[r2SCAN+U] V3PuO9 (C2/c): local magnetic moment on Pu = 4.30 Bohr magnetons